Calculated properties

Within HISS, Sb replacing Sn (site 2 of 4) in VSn₄S₃Se₇ (#156) (site fraction 1/12) (remark: doubtful: the cells may differ in a second way, such as a distortion that only some of them made, so their differences needn't come from the stated change) is found to have a total spin magnetic moment of the cell of 3.561 μB.
Within TPSSh, Zn substituting for In in InAl5P3Sb3 (P3m1) (1 in 4) (remark: doubtful) is found to have a total spin magnetic moment of the cell of 0.000 μB and a maximum spin magnetic moment on a single atom of 0.000 μB.
Ge replacing In in wolframite indium tantalate (site fraction 1/4) was studied in PBEsol+U (remark: doubtful: the moment doesn't fit the electron count, so bands are partly filled on this k-mesh), where its total spin magnetic moment of the cell equals 0.502 μB and its maximum spin magnetic moment on a single atom equals 0.158 μB.
Within r²SCAN, Cl replacing Te in stannite Cu₂CdSiTe₄ (#121) (site fraction 1/16) is found to have a total spin magnetic moment of the cell of 1 μB and a maximum spin magnetic moment on a single atom of 0.300 μB.